DFT results

Ga₂InO₆Sc (space group No. 146) | DFT-PBEsol | lattice constant a: 5.218 Å | lattice constant c: 13.91 Å | density: 6.001 g/cm³ | mean distance to the nearest neighbour: 2.005 Å | mean distance from Ga to its 6 nearest neighbours: 2.026 Å
B₄Co₂Mo(001) slab (space group No. 71), slab thickness = 12.4 Å | DFT-PBEsol | density of states within about 0.2 eV of the Fermi level: 0.416 states/eV per atom
Al₂LiNaO₄ (space group No. 12), neutral sodium antisite on the lithium site, calculated in a cell of 32 atoms | DFT-PBEsol | mean outward shift of the defect site's first shell of neighbours: 0.041 Å | largest shift of a host atom: 0.065 Å
ZrTe₂ (zirconium(IV) telluride) (space group No. 164), iodine-on-tellurium substitution, +1% equibiaxial strain parallel to (0001), I doping level 25% | SCAN | density of states within about 0.4 eV of the Fermi level: 0.435 states/eV per atom